LiTi2O4 (space group P2/m)
functional: r2SCAN+U
D<sub>calc</sub>: 3.69 g/cc
formation energy with respect to competing phases: 71 meV atom⁻¹

tetragonal Co<sub>3</sub>Fe<sub>2</sub> (space group I4/mmm, no. 139)
functional: r²SCAN
D<sub>calc</sub>: 8.48 g/cc
formation energy with respect to competing phases: 0 meV atom⁻¹
cohesive energy (E<sub>coh</sub>): 4.88 eV/atom
density of states at the Fermi energy: 0.42 per eV per atom

HfOs (space group Pm-3m)
functional: r²SCAN
D<sub>calc</sub>: 17.93 g/cc
cohesive energy (E<sub>coh</sub>): 8.01 eV/atom
density of states at the Fermi energy: 0.131 per eV per atom

tetragonal Ga<sub>2</sub>Hf (space group I4<sub>1</sub>/amd, no. 141)
functional: r²SCAN
D<sub>calc</sub>: 10.24 g/cc
formation energy with respect to competing phases: -6 meV atom⁻¹
cohesive energy (E<sub>coh</sub>): 4.51 eV/atom
density of states at the Fermi energy: 0.29 per eV per atom

trigonal TaTiC (space group P3m1, no. 156)
functional: r²SCAN
D<sub>calc</sub>: 9.94 g/cc
formation energy with respect to competing phases: 52 meV atom⁻¹
cohesive energy (E<sub>coh</sub>): 7.41 eV/atom
density of states at the Fermi energy: 0.65 per eV per atom

Cs2AgVS4 (space group Fddd)
functional: r2SCAN+rVV10
D<sub>calc</sub>: 3.79 g/cc
formation energy with respect to competing phases: -38 meV atom⁻¹
cohesive energy (E<sub>coh</sub>): 3.91 eV/atom

tetragonal Ga<sub>7</sub>Sr<sub>2</sub>Li (space group P-4m2, no. 115)
functional: r²SCAN
D<sub>calc</sub>: 5.34 g/cc
formation energy with respect to competing phases: 17 meV atom⁻¹
cohesive energy (E<sub>coh</sub>): 2.98 eV/atom
density of states at the Fermi energy: 0.26 per eV per atom

rutile-type RuO<sub>2</sub>
functional: PBEsol
D<sub>calc</sub>: 7.17 g/cc
formation energy with respect to competing phases: -193 meV atom⁻¹
density of states at the Fermi energy: 0.57 per eV per atom
experiment: density = 6.97 g/cm³ (rutile)

tetragonal Ni<sub>2</sub>TlSe<sub>2</sub> (space group I4/mmm, no. 139)
functional: r²SCAN
D<sub>calc</sub>: 7.88 g/cc
formation energy with respect to competing phases: 39 meV atom⁻¹
cohesive energy (E<sub>coh</sub>): 3.60 eV/atom
density of states at the Fermi energy: 0.51 per eV per atom

hexagonal Sc<sub>2</sub>GeN (space group P6<sub>3</sub>/mmc, no. 194)
functional: r²SCAN
D<sub>calc</sub>: 4.78 g/cc
formation energy with respect to competing phases: 100 meV atom⁻¹
cohesive energy (E<sub>coh</sub>): 5.61 eV/atom
density of states at the Fermi energy: 0.27 per eV per atom

rhombohedral BiSr<sub>4</sub>O<sub>6</sub> (space group R-3c, no. 167)
functional: r²SCAN
D<sub>calc</sub>: 5.99 g/cc
formation energy with respect to competing phases: 93 meV atom⁻¹
cohesive energy (E<sub>coh</sub>): 4.84 eV/atom

tetragonal In<sub>3</sub>Rh<sub>4</sub>Hf (space group P4/mmm, no. 123)
functional: r2SCAN+rVV10
D<sub>calc</sub>: 11.85 g/cc
formation energy with respect to competing phases: 3 meV atom⁻¹
cohesive energy (E<sub>coh</sub>): 5.45 eV/atom
density of states at the Fermi energy: 0.41 per eV per atom

ZnTe (space group F-43m)
functional: r2SCAN+rVV10
D<sub>calc</sub>: 5.67 g/cc
cohesive energy (E<sub>coh</sub>): 2.61 eV/atom
experiment: density = 5.72 g/cm³ (zincblende, 300 K), cohesive energy = 2.28 eV per atom (heats of formation)

monoclinic PbCs<sub>3</sub>Sb<sub>3</sub> (space group Cm, no. 8)
functional: r2SCAN+rVV10
D<sub>calc</sub>: 5.16 g/cc
formation energy with respect to competing phases: 47 meV atom⁻¹
cohesive energy (E<sub>coh</sub>): 2.48 eV/atom
density of states at the Fermi energy: 0.04 per eV per atom

monoclinic Ir<sub>16</sub>GaCa<sub>7</sub>O<sub>48</sub> (space group Cm, no. 8)
functional: r²SCAN
D<sub>calc</sub>: 7.69 g/cc
formation energy with respect to competing phases: 51 meV atom⁻¹
cohesive energy (E<sub>coh</sub>): 5.06 eV/atom

BaCa11(O2)6F12 (space group P1)
functional: r²SCAN
D<sub>calc</sub>: 3.40 g/cc
formation energy with respect to competing phases: 29 meV atom⁻¹
cohesive energy (E<sub>coh</sub>): 5.10 eV/atom

trigonal Zn<sub>7</sub>CaO<sub>8</sub> (space group P3m1, no. 156)
functional: r²SCAN
D<sub>calc</sub>: 5.24 g/cc
formation energy with respect to competing phases: 39 meV atom⁻¹
cohesive energy (E<sub>coh</sub>): 3.99 eV/atom

monoclinic SnCdSbP (space group Cc, no. 9)
functional: r2SCAN+rVV10
D<sub>calc</sub>: 5.42 g/cc
formation energy with respect to competing phases: 20 meV atom⁻¹
cohesive energy (E<sub>coh</sub>): 2.87 eV/atom

Sm2C2Te (space group C2/m)
functional: HSE06
D<sub>calc</sub>: 7.11 g/cc
formation energy with respect to competing phases: -56 meV atom⁻¹

HgO (space group P3221)
functional: r2SCAN+rVV10
D<sub>calc</sub>: 11.21 g/cc
formation energy with respect to competing phases: -410 meV atom⁻¹
cohesive energy (E<sub>coh</sub>): 2.24 eV/atom
experiment: density = 11.14 g/cm³ (trigonal); HgO (Pnma): cohesive energy = 2.0797 eV per atom (298 K)

Hf5CoSb2 (space group I4/mcm)
functional: r²SCAN
D<sub>calc</sub>: 12.14 g/cc
formation energy with respect to competing phases: 59 meV atom⁻¹
cohesive energy (E<sub>coh</sub>): 5.68 eV/atom
density of states at the Fermi energy: 0.77 per eV per atom

trigonal InGeSe<sub>3</sub> (space group P-31m, no. 162)
functional: rev-vdW-DF2
D<sub>calc</sub>: 5.45 g/cc
formation energy with respect to competing phases: -30 meV atom⁻¹

tetragonal Au<sub>6</sub>YSi<sub>2</sub> (space group P4/mmm, no. 123)
functional: r²SCAN
D<sub>calc</sub>: 13.57 g/cc
formation energy with respect to competing phases: 10 meV atom⁻¹
cohesive energy (E<sub>coh</sub>): 4.14 eV/atom
density of states at the Fermi energy: 0.31 per eV per atom

orthorhombic Ta<sub>2</sub>BaO<sub>6</sub> (space group Imma, no. 74)
functional: r²SCAN
D<sub>calc</sub>: 6.69 g/cc
cohesive energy (E<sub>coh</sub>): 7.05 eV/atom
experiment: Ta2BaO6 (hexagonal, P6/mmm): density = 7.65 g/cm³ (experimental density)

orthorhombic PdMg<sub>2</sub>La (space group Cmcm, no. 63)
functional: r²SCAN
D<sub>calc</sub>: 5.13 g/cc
formation energy with respect to competing phases: -29 meV atom⁻¹
cohesive energy (E<sub>coh</sub>): 3.40 eV/atom
density of states at the Fermi energy: 0.52 per eV per atom

monoclinic Ag<sub>8</sub>Hg<sub>4</sub>Ge<sub>3</sub>VO<sub>16</sub> (space group Cm, no. 8)
functional: r²SCAN
D<sub>calc</sub>: 7.44 g/cc
formation energy with respect to competing phases: 72 meV atom⁻¹
cohesive energy (E<sub>coh</sub>): 3.60 eV/atom
density of states at the Fermi energy: 0.05 per eV per atom

tetragonal Ba<sub>5</sub>Sb<sub>2</sub>O<sub>2</sub> (space group P4/mmm, no. 123)
functional: r²SCAN
D<sub>calc</sub>: 5.27 g/cc
formation energy with respect to competing phases: 38 meV atom⁻¹
cohesive energy (E<sub>coh</sub>): 4.30 eV/atom

monoclinic AlGa<sub>3</sub>N<sub>4</sub> (space group Pm, no. 6)
functional: r²SCAN
D<sub>calc</sub>: 5.44 g/cc
formation energy with respect to competing phases: 4 meV atom⁻¹
cohesive energy (E<sub>coh</sub>): 4.78 eV/atom

triclinic TiZr<sub>15</sub>O<sub>32</sub> (space group P1, no. 1)
functional: r2SCAN0
D<sub>calc</sub>: 6.07 g/cc
formation energy with respect to competing phases: 25 meV atom⁻¹

monoclinic NaInSe<sub>2</sub>O<sub>8</sub> (space group C2/m, no. 12)
functional: r2SCAN+rVV10
D<sub>calc</sub>: 4.27 g/cc
formation energy with respect to competing phases: -18 meV atom⁻¹
cohesive energy (E<sub>coh</sub>): 3.88 eV/atom

orthorhombic AgNaGe (space group Imm2, no. 44)
functional: r²SCAN
D<sub>calc</sub>: 5.48 g/cc
formation energy with respect to competing phases: 30 meV atom⁻¹
cohesive energy (E<sub>coh</sub>): 2.72 eV/atom
density of states at the Fermi energy: 0.25 per eV per atom

ZrGeO4 (space group I41/a)
functional: r2SCAN+rVV10
D<sub>calc</sub>: 6.06 g/cc
formation energy with respect to competing phases: -15 meV atom⁻¹
cohesive energy (E<sub>coh</sub>): 6.45 eV/atom